{"formula": "GaN5O14", "sg": "C2, no. 5", "xc": "r²SCAN+rVV10", "m* of holes at 16° from the a-axis [m_e]": 30}
{"formula": "Ag2Fe(BO3)2", "sg": "P-1", "xc": "r²SCAN+U", "O 2p electron count per atom (filled states)": 5.0, "mean energy of the filled oxygen 2p states measured from the Fermi level [eV]": -3.75}
{"formula": "Mn5Si3-type Si3Zr5", "sg": "P6_3/mcm, no. 193", "xc": "r2SCAN", "stiffness matrix element C11 [GPa]": 269, "stiffness matrix element C12 [GPa]": 93.2, "stiffness matrix element C13 [GPa]": 58.2, "stiffness matrix element C33 [GPa]": 246, "stiffness matrix element C44 [GPa]": 82.3}
{"formula": "MgGaCrO4", "sg": "P4122", "xc": "r²SCAN+U", "stiffness matrix element C11 [GPa]": 345, "stiffness matrix element C12 [GPa]": 108, "stiffness matrix element C13 [GPa]": 146, "stiffness matrix element C33 [GPa]": 301, "stiffness matrix element C44 [GPa]": 115, "stiffness matrix element C66 [GPa]": 80.7}
{"formula": "Hf3PdZn2", "sg": "P4mm", "xc": "r2SCAN", "stiffness matrix element C11 [GPa]": 182, "stiffness matrix element C12 [GPa]": 102, "stiffness matrix element C13 [GPa]": 111, "stiffness matrix element C33 [GPa]": 171, "stiffness matrix element C44 [GPa]": 85.1, "stiffness matrix element C66 [GPa]": 86.0}
{"formula": "C7H20Cl3CoN4O5", "sg": "Pc, no. 7", "xc": "r²SCAN+rVV10", "atomic volume [A^3/atom]": 8.7}
{"formula": "BiLa3O14Sn4", "sg": "R-3m, no. 166", "xc": "r2SCAN", "electron effective mass [m_e]": 0.56}
{"formula": "CuNi3Ti4", "sg": "P2, no. 3", "xc": "r2SCAN", "formation enthalpy [eV/atom]": -0.27}